{"compound": "the gas-phase dissociative ionization e⁻ + TaHF4 → TaF4 + H⁺ + 2 e⁻", "method": "r2SCAN-D4//ωB97X-D3(BJ)", "remark": "not checked against measurements", "thermochemical reaction threshold ΔE(0 K) [eV]": 16.50}
{"compound": "O⁺ + IrF4⁻ ion-pair channel of gas-phase IrOF4 under electron impact", "method": "ωB97M-V//ωB97X-D3(BJ)", "remark": "not checked against measurements", "thermochemical reaction threshold ΔE(0 K) [eV]": 11.91}
{"compound": "gas-phase ion-pair formation e⁻ + NiCl2(NMe3) → NiCl2⁻ + NMe3⁺ + e⁻", "method": "B2GP-PLYP-D3(BJ)//ωB97X-D3(BJ)", "remark": "not checked against measurements", "thermochemical reaction threshold ΔE(0 K) [eV]": 5.75}
{"compound": "gas-phase dissociative ionization e⁻ + HfBr(NMe2)3 → Hf(NMe2)3 + Br⁺ + 2 e⁻", "method": "r2SCAN-D4//ωB97X-D3(BJ)", "remark": "not checked against measurements", "thermochemical reaction threshold ΔE(0 K) [eV]": 16.84}
{"compound": "gas-phase negative ion formation via e⁻ + CH2SH → H2CS + H⁻", "system": "parent molecule: sulfanylmethyl radical", "method": "PBE0-D3(BJ)//ωB97X-D3(BJ)", "remark": "not checked against measurements", "thermochemical reaction threshold ΔE(0 K) [eV]": 1.42}
{"compound": "non-resonant production of the P⁺/H⁻ ion pair by electron impact on gaseous PH", "method": "ωB97M-V//ωB97X-D3(BJ)", "remark": "not checked against measurements", "thermochemical reaction threshold ΔE(0 K) [eV]": 12.59}
{"compound": "gas-phase dissociative ionization e⁻ + RhCp(CO)(NMe3) → RhCp(CO)⁺ + NMe3 + 2 e⁻", "method": "ωB97M-V//ωB97X-D3(BJ)", "remark": "not checked against measurements", "thermochemical reaction threshold ΔE(0 K) [eV]": 8.16}
{"compound": "gas-phase EI fragmentation pathway WHCl2 + e⁻ → WCl2 + H⁺ + 2e⁻", "method": "ωB97M-V//ωB97X-D3(BJ)", "remark": "not checked against measurements; a ground state's spin is unsure", "thermochemical reaction threshold ΔE(0 K) [eV]": 16.46}
{"compound": "gas-phase ion-pair formation e⁻ + c-C4H7F → C4H7⁺ (SMILES [CH]1CCC1) + F⁻ + e⁻", "system": "parent molecule: fluorocyclobutane", "method": "r2SCAN-D4//ωB97X-D3(BJ)", "remark": "not checked against measurements", "thermochemical reaction threshold ΔE(0 K) [eV]": 8.51}
{"compound": "the gas-phase ion-pair formation e⁻ + SnCl2(NCMe) → SnCl(NCMe)⁺ + Cl⁻ + e⁻", "system": "NCMe: acetonitrile", "method": "PBE0-D3(BJ)//ωB97X-D3(BJ)", "remark": "not checked against measurements", "thermochemical reaction threshold ΔE(0 K) [eV]": 6.43}
{"compound": "EI fragmentation of gaseous Pb(OH) to Pb⁺ (Pb(OH) + e⁻ → Pb⁺ + OH + 2e⁻)", "method": "B2GP-PLYP-D3(BJ)//ωB97X-D3(BJ)", "remark": "not checked against measurements", "thermochemical reaction threshold ΔE(0 K) [eV]": 9.81}
{"compound": "the gas-phase ion-pair formation e⁻ + MeN=CH2 → CH3NCH⁺ + H⁻ + e⁻", "system": "parent molecule: N-methylmethanimine", "method": "CCSD(T)//ωB97X-D3(BJ)", "remark": "not checked against measurements", "thermochemical reaction threshold ΔE(0 K) [eV]": 9.63}